Calculated properties

B3LYP-D4/C-PCM with no outer waters predicts that the triply charged cation [Ru(NH₃)₄(H₂O)₂]³⁺ in water (spin-1/2 octahedral complex) has a shortest bond length from Ru to ammonia of 2.071 Å, a longest bond length from Ru to ammonia of 2.125 Å and a ruthenium–water bond length of 2.082 angstrom.